We ran r²SCAN on the Zr-Ni-Au compound Zr₂NiAu (space group P4mm) and found that its crystal density is 9.983 g/cc, its mean nearest-neighbour distance is 2.773 angstrom, its lattice parameter along the a axis is 3.379 angstrom, its lattice constant c is 6.383 angstrom and its average distance from the Zr site to its 14 nearest neighbors is 3.109 angstrom.